| Formula | System | Method | Remark | Result |
|---|---|---|---|---|
| Si(110) covered by nitrided SiO2 | Si dangling bond (backed by three Si, a centre of the Pb family) near the interface, depth in Si = 1.0 Å, relative to interface 2 | DFT-HSE06 | one site in one model; this method failed its lab check | vertical transition level relative to the Si valence band maximum, q = 0 → -1 1.26 eV; reorganisation energy released in charge state -1 after vertical charge transition from 0 0.34 eV; vertical transition level relative to the Si valence band maximum, q = -1 → 0 0.51 eV; reorganisation energy released in charge state 0 after vertical charge transition from -1 0.41 eV; configuration coordinate displacement ΔQ for the 0/-1 transition 2.8 amu^½ Å |
| Si_2O≡Si dangling bond near the Si(001)/HfO2 interface | d = 0.5 Å into Si, interface 1: upper Si(001)/HfO2 | DFT-HSE06 | one site in one model; this method failed its lab check; includes rebonding | vertical transition level relative to the Si valence band maximum, q = 0 → -1 1.49 eV; reorganisation energy released in charge state -1 after vertical charge transition from 0 0.46 eV; vertical transition level relative to the Si valence band maximum, q = -1 → 0 0.47 eV; reorganisation energy released in charge state 0 after vertical charge transition from -1 0.56 eV; configuration coordinate displacement ΔQ for the 0/-1 transition 5.5 amu^½ Å |
| O vacancy near the interface of HfO2/SiO2 on Si(001) | in SiO2 (amorphous), 2.2 Å away from its boundary with the upper (001) side of the Si slab, interface no. 1, site with 2-fold silicon coordination | DFT-HSE06 | one site in one model; one charge is only metastable; not converged with the cell's size; this method missed its lab check; includes rebonding | vertical transition level relative to the Si valence band maximum, q = +2 → +1 1.33 eV; reorganisation energy released in charge state +1 after vertical charge transition from +2 2.22 eV; configuration coordinate displacement ΔQ for the +2/+1 transition 18.0 amu^½ Å |
| interstitial H near the interface of Si4O5N2 on Si(001) | 2.5 Å into the Si from interface 2, bonded to 2 Si at charge +1, bonded to 1 Si at charge -1 | DFT-HSE06 | one site in one model; a metastable level; its depth differs with its charge; this method missed its lab check; includes rebonding | vertical transition level relative to the Si valence band maximum, q = 0 → +1 0.42 eV; reorganisation energy released in charge state +1 after vertical charge transition from 0 0.39 eV; configuration coordinate displacement ΔQ for the +1/0 transition 6.2 amu^½ Å |